Computed values

## NaEuZn$_{2}$ in #123, at 2 GPa
PBE results
density of states within about 0.4 eV of the Fermi level: 1.077 states/eV per atom
largest spin moment on one atom: 6.560 μB

## YScTa2Ga4As4 in C222, +1% uniaxial strain along [100]
PBE results
density of states within about 0.4 eV of the Fermi level: 0.428 states/eV per atom

## HfMo$_{5}$CN$_{5}$ in #156, -2.25% biaxial strain in the (0001) plane, other dimensions held
PBE results
density of states within about 0.4 eV of the Fermi level: 0.393 states/eV per atom
energy relative to the unstrained cell: 25.61 meV/atom
mean in-plane stress, positive in tension: -18.18 GPa

## platinum disulfide in #205
optB88-vdW results
density of states within about 0.4 eV of the Fermi level: 0.719 states/eV per atom
shear modulus (Hill average): 45.37 GPa
Young's modulus (Hill average): 122.4 GPa
energy relative to the octahedral (1T) structure: 249.7 meV/atom
Poisson's ratio (Hill average): 0.348
longitudinal speed of sound in a polycrystal: 4.856 km/s

## copper iron selenide in #111, -1.5% biaxial strain in the (001) plane
PBEsol results
density of states within about 0.4 eV of the Fermi level: 0.400 states/eV per atom
largest spin moment on one atom: 2.736 μB
energy relative to the unstrained cell: 2.108 meV/atom
mean in-plane stress, positive in tension: -1.147 GPa

## TaNb$_{2}$Ru$_{9}$ in #164, -2.4% biaxial strain in the (10-10) plane
PBEsol results
density of states within about 0.4 eV of the Fermi level: 1.062 states/eV per atom
energy relative to the unstrained cell: 31.77 meV/atom
mean in-plane stress, positive in tension: -14.97 GPa

## CuAu-I-type PtMn
PBE results
density of states within about 0.4 eV of the Fermi level: 0.558 states/eV per atom
largest spin moment on one atom: 3.485 μB
observed: ordered moment 4.3 μB (tetragonal, for Mn, 290 K)

## HfNb3O8 in Immm, +1.2% biaxial strain in the (010) plane
PBE results
density of states within about 0.4 eV of the Fermi level: 0.563 states/eV per atom
energy relative to the unstrained cell: 5.229 meV/atom
mean in-plane stress, positive in tension: 5.916 GPa

## NbMoS4 in P-3m1
optB88-vdW results
remark: doubtful: the average over energy may be far from the value at the Fermi level itself, and can even change the other way
density of states within about 0.4 eV of the Fermi level: 0.357 states/eV per atom

## AuCuSn$_{2}$ in #164, +1.5% biaxial strain in the (0001) plane
PBEsol results
density of states within about 0.4 eV of the Fermi level: 0.337 states/eV per atom
energy relative to the unstrained cell: 4.215 meV/atom
mean in-plane stress, positive in tension: 2.400 GPa

## LiSr$_{2}$Ge$_{3}$ in #58, -2% uniaxial strain along [010]
PBE results
density of states within about 0.4 eV of the Fermi level: 0.237 states/eV per atom

## TiRu2IrO8 in P2/m, +1.6% uniaxial strain along [100], other dimensions held
PBE results
density of states within about 0.4 eV of the Fermi level: 0.615 states/eV per atom
energy relative to the unstrained cell: 2.211 meV/atom
uniaxial stress, positive in tension: 4.468 GPa

## Ga5BN4P2 in P3m1, on the lattice of Ga5BN4As2
r²SCAN+rVV10 results
density of states within about 0.4 eV of the Fermi level: 0.042 states/eV per atom

## Ba$_{3}$TaPb$_{2}$O$_{9}$ in #123, on the lattice of Ba3TaTi2O9
PBE results
density of states within about 0.4 eV of the Fermi level: 0.066 states/eV per atom

## ZnMn$_{2}$Se$_{4}$ in #227
PBEsol results
remark: doubtful
density of states within about 0.4 eV of the Fermi level: 0.525 states/eV per atom
spin polarisation near the Fermi level: 25.92 %

## GaB$_{5}$N$_{4}$As$_{2}$ in #156
LDA results
remark: doubtful
density of states within about 0.4 eV of the Fermi level: 0.106 states/eV per atom

## CuNi$_{2}$O$_{4}$ in #227
PBEsol results
remark: doubtful
density of states within about 0.4 eV of the Fermi level: 0.546 states/eV per atom
spin polarisation near the Fermi level: 45.11 %

## CrNbN$_{2}$ in #187, spins alternating (0001) planes
PBEsol results
density of states within about 0.4 eV of the Fermi level: 0.631 states/eV per atom
largest spin moment on one atom: 0.007 μB
energy relative to the ferromagnetic start: 2.22 meV per Cr atom

## NbW2ReS8 in Pmm2, #25, -0.8% biaxial strain in the (010) plane
LDA results
density of states within about 0.4 eV of the Fermi level: 0.361 states/eV per atom

## PdNiSi$_{2}$ in #11, +1.5% biaxial strain in the (001) plane
r2SCAN results
density of states within about 0.4 eV of the Fermi level: 0.271 states/eV per atom

## Ta$_{2}$NbP$_{3}$ in #190
vdW-DF results
density of states within about 0.4 eV of the Fermi level: 0.378 states/eV per atom

## Nb2C in Pnma, +1.6% uniaxial strain along [010]
PBE results
density of states within about 0.4 eV of the Fermi level: 0.476 states/eV per atom

## Ti$_{3}$TaO$_{8}$ in #10, on the lattice of Ti3VO8
r2SCAN results
remark: doubtful
density of states within about 0.4 eV of the Fermi level: 0.325 states/eV per atom
spin polarisation near the Fermi level: 41.39 %

## MgMn$_{4}$S$_{6}$ in #148, -2.4% biaxial strain in the (0001) plane
PBEsol results
density of states within about 0.4 eV of the Fermi level: 0.579 states/eV per atom
spin polarisation near the Fermi level: -0.23 %
largest spin moment on one atom: 2.858 μB
energy relative to the unstrained cell: 6.429 meV/atom
mean in-plane stress, positive in tension: -2.830 GPa